Compound  Case  Method  Remark  Result
an isolated pair of neutral Cl and Co atoms  lowest electronic state found, spin-unrestricted  scalar-relativistic r²SCAN  -  N↑ − N↓ at 0.2 Å separation 0.00; N↑ − N↓ at 0.25 Å separation 0.00; N↑ − N↓ at 0.3 Å separation 4; N↑ − N↓ at 0.35 Å separation 0.00; N↑ − N↓ at 0.4 Å separation 0.00; N↑ − N↓ at 0.45 Å separation 0.00
a free-standing (111) film of 5 cation layers cut from polar orthorhombic (Pca21) ZrO2  polar axis c, at +1.5% biaxial strain, bare  r²SCAN+rVV10  not checked against measurements  longitudinal in-plane stress along the cell's 7.28 Å side in an equally strained bulk crystal (tension taken as positive) 4.81 GPa; yy component of the bulk stress tensor at equal strain (x along the 7.28 Å cell vector, z along the film normal, positive for tension) 5.09 GPa; unsigned in-plane shear stress of the strain-matched bulk in the direction of the 7.28 Å cell edge 0.48 GPa